Computed values

neutral aqueous hydrolysis of Ge(OH)$_{3}$–SnH$_{3}$ (a cluster mimicking GeSn) at the Ge–Sn bond, microsolvated by 3 additional waters, in pure water, associative channel
functional: ωB97M-V/SMD//B3LYP-D4
remark: this method missed its lab check; in ωB97M-V/SMD it lies below a neighboring minimum, so is no barrier from that side
Gibbs energy change at 25 °C on going from the separated reactants to transition state 1 (Ge-O formation accompanied by 2 H transfers): 90.7 kJ mol⁻¹

wet chemical oxidation of the Si-Si bond of Si(SiH$_{3}$)(OH)F-SiH$_{3}$ (Si cluster model) with aqueous H$_{2}$O$_{2}$, explicit solvation by 3 extra waters, 1 molar etchant, oxidation in more than one elementary step
functional: r2SCAN-D4/SMD//B3LYP-D4
remark: this method missed its lab check; in ωB97M-V/SMD it lies below a neighboring minimum, so is no barrier from that side
Gibbs free energy of the first transition state (Si-O bond formation and H transfer) relative to the separated reactants at 25 °C: 27.4 kJ mol⁻¹

cleavage by aqueous HF of the Nb–N bond in a NbO(OH)2-NHNbO(OH)2 cluster modeling the oxidized surface of niobium nitride, 3 further explicit waters, etchant at 1 mol/L, a path on which the metal first binds the new group
functional: r2SCAN-D4/SMD//B3LYP-D4
remark: this method missed its lab check; in ωB97M-V/SMD it lies below a neighboring minimum, so is no barrier from that side; the vibrations don't confirm a saddle; includes the metal's uptake of water; the metal may hold too few waters; forms with a further bridge, which can be much lower, were left out
Gibbs free energy of the first transition state (Nb-F bond formation and H transfer) relative to the separated reactants at 25 °C: -44.5 kJ mol⁻¹

HCl attack on an In(OH)$_{2}$(H$_{2}$O)-NHIn(OH)$_{2}$(H$_{2}$O) cluster representing InN with In–N bond rupture in aqueous medium, reactants plus 3 explicit H2O, preformed etchant complex conc. 1 M, incoming group attaches to the metal first
functional: ωB97M-V/SMD//B3LYP-D4
remark: this method missed its lab check; no saddle was found, so a constrained structure stands in for it; includes the metal's uptake of water; the metal may hold too few waters; forms with a further bridge, which can be much lower, were left out
G$_{rel}$ of the 1st TS (forming In–Cl bond, 25 °C, zero at separated reactants): -61.7 kJ mol⁻¹

breaking of the Ge-Si bond in a cluster model of SiGe, Ge(GeH$_{3}$)(SiH$_{3}$)(OH)-SiH$_{3}$, on reaction with F⁻ in the aqueous phase, 3 additional explicit water molecules, 1 M etchant, direct pathway without adduct formation
functional: LC-ωPBE-D3(BJ)/SMD//B3LYP-D4
remark: this method missed its lab check; no saddle was found, so a constrained structure stands in for it
G$_{rel}$ of the first TS (Ge-F forming, Ge-Si breaking) at 25 °C, referenced to the free reactants: 162.1 kJ mol⁻¹

Si–H bond scission by HF$_{2}$⁻(aq) in the SiGe model cluster Si(GeH$_{3}$)F$_{2}$–H, extra explicit waters: 3, etchant: 1 M, mechanism: associative
functional: ωB97M-V/C-PCM//B3LYP-D4
remark: this method missed its lab check; in ωB97M-V/SMD it lies below a neighboring minimum, so is no barrier from that side
G$_{rel}$ of the 1st TS (forming Si–F bond, 25 °C, zero at separated reactants): 20.5 kJ mol⁻¹

HCl attack on a Ga(OH)$_{2}$(H$_{2}$O)-PH$_{2}$ cluster representing GaP with Ga–P bond rupture in aqueous medium, reactants plus 3 explicit H2O, preformed etchant complex conc. 1 M, incoming group attaches to the metal first
functional: ωB97M-V/SMD//B3LYP-D4
remark: this method missed its lab check; the vibrations don't confirm a saddle; includes the metal's uptake of water; the metal may hold too few waters
G$_{rel}$ of the 1st TS (forming Ga–Cl bond, 25 °C, zero at separated reactants): -13.4 kJ mol⁻¹

F⁻-assisted hydrolysis of the Si–Si bond in the silicon cluster model SiH$_{2}$(SiH$_{3}$)-SiH$_{3}$ in aqueous solution, 3 additional explicit water molecules, 1 M etchant, direct pathway without adduct formation
functional: DLPNO-CCSD(T)/CBS//B3LYP-D4 plus ωB97M-V/SMD solvation
remark: this method missed its lab check; no saddle was found, so a constrained structure stands in for it
ΔG(TS1) vs. separated reactants (Si-O forms, Si-Si breaks, H transfer, 25 °C): 120.9 kJ mol⁻¹

the aqueous cleavage of the Si-N bond of SiF3-NH2 (a cluster model of silicon nitride) by F⁻, 3 further explicit waters, etchant at 1 mol/L, associative path
functional: ωB97M-V/C-PCM//B3LYP-D4
remark: this method missed its lab check; no saddle was found, so a constrained structure stands in for it; in ωB97M-V/SMD it lies below a neighboring minimum, so is no barrier from that side
G$_{rel}$ of the 1st TS (forming Si–F bond, 25 °C, zero at separated reactants): 32.7 kJ mol⁻¹

Si-H oxidation of SiF$_{3}$-H by HO$_{2}$⁻(aq), explicit solvation by 3 extra waters, 1 molar etchant, oxidation in more than one elementary step
functional: r2SCAN-D4/SMD//B3LYP-D4
remark: this method missed its lab check; no saddle was found, so a constrained structure stands in for it; in ωB97M-V/SMD it lies below a neighboring minimum, so is no barrier from that side
G$_{rel}$ of the 1st TS (forming Si–O bond, 25 °C, zero at separated reactants): 11.8 kJ mol⁻¹

attack of aqueous HF on Ge(SiH$_{3}$)$_{2}$F–H (molecular model of SiGe) with Ge–H bond rupture, extra explicit waters: 3, etchant: 1 M, mechanism: associative
functional: r2SCAN-D4/SMD//B3LYP-D4
remark: this method missed its lab check; in ωB97M-V/SMD it lies below a neighboring minimum, so is no barrier from that side
Gibbs free energy of the first transition state (Ge-F bond formation and H transfer) relative to the separated reactants at 25 °C: 25.9 kJ mol⁻¹

the aqueous cleavage of the Ge-Si bond of Ge(SiH3)(OH)2-SiH3 (a cluster model of SiGe) by H3PO4, 3 further explicit waters, etchant at 1 mol/L, direct path with no adduct
functional: r2SCAN-D4/SMD//B3LYP-D4
remark: this method missed its lab check; no saddle was found, so a constrained structure stands in for it
ΔG‡(TS1) from separated reactants for Ge–O formation, Ge–Si cleavage and H transfer at 25 °C: 146.5 kJ mol⁻¹

splitting of the Si–Br bond in SiH(SiH$_{3}$)$_{2}$–Br (a cluster mimicking Si after halogen-based etching) by molecular water under aqueous conditions, microsolvated by 3 additional waters, in pure water, associative channel
functional: PBE0-D3(BJ)/SMD//B3LYP-D4
remark: this method missed its lab check; no saddle was found, so a constrained structure stands in for it
G$_{rel}$ of the 1st TS (forming Si–O bond, 25 °C, zero at separated reactants): 23.3 kJ mol⁻¹

aqueous-phase oxidation by the HO$_{2}$⁻ anion of the Si-Si bond in SiF$_{2}$-Si on a silicon (100) surface modeled by an edge of a ten-atom silicon cage with H termination, explicit solvation by 3 extra waters, 1 molar etchant, oxidation in more than one elementary step
functional: LC-ωPBE-D3(BJ)/SMD//B3LYP-D4
remark: this method missed its lab check; no saddle was found, so a constrained structure stands in for it
G$_{rel}$ of the 1st TS (forming Si–O bond, 25 °C, zero at separated reactants): 31.1 kJ mol⁻¹

breaking of the Si-O bond in a cluster model of SiO$_{2}$, Si(OSiH$_{3}$)$_{2}$(OCH$_{3}$)-OSiH$_{3}$, on reaction with F⁻ in the aqueous phase, extra explicit waters: 3, etchant: 1 M, mechanism: associative
functional: ωB97M-V/C-PCM//B3LYP-D4
remark: this method missed its lab check; in ωB97M-V/SMD it lies below a neighboring minimum, so is no barrier from that side
G$_{rel}$ of the 1st TS (forming Si–F bond, 25 °C, zero at separated reactants): 38.3 kJ mol⁻¹

Si-Si scission by H2O(l) (Si model cluster: Si(SiH$_{3}$)$_{2}$F-SiH$_{3}$), microsolvated by 3 additional waters, in pure water, associative channel
functional: LC-ωPBE-D3(BJ)/SMD//B3LYP-D4
remark: this method missed its lab check; in ωB97M-V/SMD it lies below a neighboring minimum, so is no barrier from that side
Gibbs energy change at 25 °C on going from the separated reactants to transition state 1 (Si-O formation accompanied by 2 H transfers): 68.0 kJ mol⁻¹

H$_{3}$PO$_{4}$-aided aqueous reaction of water with the SiO$_{2}$ model cluster Si(OH)$_{3}$-OSi(OH)F$_{2}$ that breaks the Si–O bond, extra explicit waters: 3, etchant: 1 M, mechanism: associative
functional: ωB97M-V/C-PCM//B3LYP-D4
remark: this method missed its lab check; in ωB97M-V/SMD it lies below a neighboring minimum, so is no barrier from that side
G$_{rel}$ of the 1st TS (forming Si–O bond, 25 °C, zero at separated reactants): 38.0 kJ mol⁻¹
Gibbs free energy of the second transition state (H transfer) relative to the separated reactants at 25 °C: 74.8 kJ mol⁻¹
ΔG(TS3, Si–O cleavage + H transfer) vs. separated reactants at 25 °C: 66.2 kJ mol⁻¹

the aqueous cleavage of the Si-H bond of Si(SiH3)2(OH)-H (a cluster model of silicon) by HF, 3 further explicit waters, etchant at 1 mol/L, associative path
functional: PBE0-D3(BJ)/SMD//B3LYP-D4
remark: this method missed its lab check; in ωB97M-V/SMD it lies below a neighboring minimum, so is no barrier from that side
Gibbs energy change at 25 °C on going from the separated reactants to transition state 1 (Si-F formation accompanied by 2 H transfers): 60.0 kJ mol⁻¹

HF attack on a SiH(SiH$_{3}$)$_{2}$-GeH$_{3}$ cluster representing SiGe with Si–Ge bond rupture in aqueous medium, extra explicit waters: 3, etchant: 1 M, mechanism: associative
functional: PBE0-D3(BJ)/SMD//B3LYP-D4
remark: this method missed its lab check; in ωB97M-V/SMD it lies below a neighboring minimum, so is no barrier from that side
Gibbs energy change at 25 °C on going from the separated reactants to transition state 1 (Si-F formation accompanied by 2 H transfers): 75.9 kJ mol⁻¹
ΔG(TS3, H transfer) vs. separated reactants at 25 °C: 109.1 kJ mol⁻¹

wet-chemical step in which aqueous OH⁻ breaks the Si-F bond on post-halogen-etch silicon (modeled as the cluster Si(SiH$_{3}$)$_{3}$-F), 1 further explicit water, etchant at 1 mol/L, associative path
functional: ωB97M-V/SMD//B3LYP-D4
remark: this method missed its lab check; no saddle was found, so a constrained structure stands in for it; with so few waters the separated reactants lie too high, so the etchant seems too reactive
Gibbs free energy of the first transition state (Si-O bond formation and H transfer) relative to the separated reactants at 25 °C: 28.3 kJ mol⁻¹

aqueous-phase oxidation by the HO$_{2}$⁻ anion of the Si-Si bond in Si(OH)F-Si on a silicon (100) surface modeled by an edge of a ten-atom silicon cage with H termination, explicit solvation by 3 extra waters, 1 molar etchant, oxidation in more than one elementary step
functional: ωB97M-V/SMD//B3LYP-D4
remark: this method missed its lab check; no saddle was found, so a constrained structure stands in for it
G$_{rel}$ of the 1st TS (forming Si–O bond, 25 °C, zero at separated reactants): 14.4 kJ mol⁻¹

the aqueous cleavage of the Ge-O bond of GeF3-OSiH3 (a cluster model of SiGe's oxide) by OH⁻, 3 further explicit waters, etchant at 1 mol/L, associative path
functional: PBE0-D3(BJ)/SMD//B3LYP-D4
remark: this method missed its lab check; no saddle was found, so a constrained structure stands in for it; in ωB97M-V/SMD it lies below a neighboring minimum, so is no barrier from that side
Gibbs free energy of the first transition state (Ge-O bond formation and H transfer) relative to the separated reactants at 25 °C: 37.9 kJ mol⁻¹

HF-induced Si–H bond rupture in SiF$_{3}$-H in aqueous media, extra explicit waters: 3, etchant: 1 M, mechanism: associative
functional: PBE0-D3(BJ)/SMD//B3LYP-D4
remark: this method missed its lab check; in ωB97M-V/SMD it lies below a neighboring minimum, so is no barrier from that side
Gibbs energy change at 25 °C on going from the separated reactants to transition state 1 (Si-F formation accompanied by 2 H transfers): 27.6 kJ mol⁻¹

aqueous cleavage of the Si-Si bond of Si(SiH3)(PH2)(OH)-SiH3 (a cluster model of silicon with phosphorus) by water, microsolvated by 3 additional waters, in pure water, associative channel
functional: PBE0-D3(BJ)/SMD//B3LYP-D4
remark: this method missed its lab check; in ωB97M-V/SMD it lies below a neighboring minimum, so is no barrier from that side
Gibbs energy change at 25 °C on going from the separated reactants to transition state 1 (Si-O formation accompanied by 2 H transfers): 88.6 kJ mol⁻¹